At the optB88-vdW//rev-vdW-DF2 level, the reaction cyclo[CH(O)CHCHCHCHCH]* → cyclo[CCHCH(O)CHCHCH]* + H* on Rh(211) (remark: the same calculation in rev-vdW-DF2 missed its lab check) shows an activation barrier relative to the adsorbed reactant of 0.94 eV. At the optB88-vdW//rev-vdW-DF2 level, acetylacetonate ligand transfer to the Al/Co-terminated CoAl(110) surface (Al(C2H5)2(acac)* → Al(C2H5)2* + acac*) (acac: acetylacetonate) (remark: the same calculation in rev-vdW-DF2 missed its lab check; the program warned about an electronic state; DFT didn't follow the whole path) shows an activation barrier relative to the adsorbed reactant of 1.00 eV and a transition-state energy referenced to the vapor-phase reactant of -0.91 eV. At the optB88-vdW//rev-vdW-DF2 level, the reaction CH3CH2I* → CH3CHI* + H* on Ru(0001) (remark: the same calculation in rev-vdW-DF2 missed its lab check; only an estimate, as no saddle converged; further bonds break past the saddle; the top lies below the separated reactants or products) shows an activation barrier relative to the adsorbed reactant of 0.23 eV and a transition-state energy referenced to the vapor-phase reactant of -1.16 eV. According to RPBE//rev-vdW-DF2, the elementary step SiHF2* → SiF2* + H* on the Ni-terminated (100) surface of δ-Ni2Si (axes b < a < c) (remark: the top lies below the separated reactants or products) has an activation barrier relative to the adsorbed reactant of 0.30 eV. At the r2SCAN+rVV10//rev-vdW-DF2 level, AlHF* → AlF* + H* on the Al-terminated Al3Ta(110) surface (remark: the same calculation in rev-vdW-DF2 missed its lab check; the saddle has no imaginary mode on a rigid slab; the top lies below the separated reactants or products) shows an activation barrier relative to the adsorbed reactant of 0.60 eV. According to RPBE//rev-vdW-DF2, the Ti(NH2)Cl* fragmentation step giving TiCl* + NH2* on a TiN(100) slab with an N/Ti mixed termination has an activation barrier relative to the adsorbed reactant of 2.01 eV. According to RPBE//rev-vdW-DF2, the reaction cyclo[CH(SiCl)CHCHCHCH]* → cyclo[CH(Si)CHCHCHCH]* + Cl* on Si-terminated TiSi(210) (axes b < c < a) has an activation barrier relative to the adsorbed reactant of 0.17 eV. According to RPBE//rev-vdW-DF2, RhF(ads) → Rh(ads) + F(ads) on mixed Al/Rh-terminated RhAl(110) has an activation barrier relative to the adsorbed reactant of 0.50 eV. According to RPBE//rev-vdW-DF2, the surface step AlH3(N(CH3)3)* → AlH2(N(CH3)3)* + H* on the Al-terminated Al3Ti(110) surface has an activation barrier relative to the adsorbed reactant of 0.15 eV and a transition-state energy referenced to the vapor-phase reactant of -0.47 eV. At the optB88-vdW//rev-vdW-DF2 level, cyclo[CH(SiH3)CHCHCHCH]* → C5H5* + SiH3* on the Si-terminated PtSi(011) surface (b < a < c) (remark: the same calculation in rev-vdW-DF2 missed its lab check) shows an activation barrier relative to the adsorbed reactant of 1.51 eV and a transition-state energy referenced to the vapor-phase reactant of -0.52 eV. At the RPBE//rev-vdW-DF2 level, NO* + * → N* + O* on Si-terminated CoSi2(111), with * a surface site shows an activation barrier relative to the adsorbed reactant of 0.55 eV. According to optB88-vdW//rev-vdW-DF2, NH2* → NH* + H* on the Si-terminated Mo3Si(110) surface (remark: the same calculation in rev-vdW-DF2 missed its lab check) has an activation barrier relative to the adsorbed reactant of 1.46 eV.